Calculated properties

Si3H8* → SiH3SiHSiH3* + H* step on IrSi(011) with Si termination, axes b < a < c, and 5.1 F per nm² preadsorbed, 1.57 nm² of surface per periodic cell / rev-vdW-DF2 (remark: the saddle is mainly another motion than the bond's breaking) / stretched Si-H bond length in the TS geometry (bond breaking) 1.61 Å / TS imaginary mode frequency with a frozen slab (absolute value) 50 cm⁻¹ / net Bader charge of the adsorbate at the transition state 0.35 e / ΔE_ZPE‡ for the forward reaction 0.01 eV
SiH4* → SiH3* + H* on Cl-precovered, Si-terminated tetragonal MoSi2(112) (8.1 Cl/nm²), 1.24 nm² of surface per periodic cell / rev-vdW-DF2 (remark: the layer has a lower arrangement that the search missed; the surface itself rearranges; the layer rearranges into a higher form than its reference, and a lower one may exist; may include a further rebuilding of the surface; a lower path, on which other bonds change too, may exist) / stretched Si-H bond length in the TS geometry (bond breaking) 1.67 Å / TS imaginary mode frequency with a frozen slab (absolute value) 117 cm⁻¹ / net Bader charge of the adsorbate at the transition state 0.00 e / ΔE_ZPE‡ for the forward reaction -0.02 eV